Formula; Symmetry; Case; Functional; Remark; Result
Fe₃Pt₄Ni₂(100) slab; No. 12; film 7.8 angstroms in thickness; DFT-HSE06; -; calculated Eg 0.0 eV
Sr₅LuO₁₂; No. 1; intermediate defect pair; DFT-r2SCAN; doubtful: it includes the strain energy of another functional's geometry; pair binding energy (negative = bound) -0.951 eV
ZrVO₄; No. 12; neutral O-site vacancy (site 1 of 4), 36-atom host supercell, chemical potentials taken from the elemental phases; r²SCAN+rVV10; doubtful: it includes the strain energy of another functional's geometry; E_f 5.9 eV
Cu₅S₄; No. 121; -; DFT-r2SCAN; -; density of states within about 0.4 eV of the Fermi energy 0.623 states/eV per atom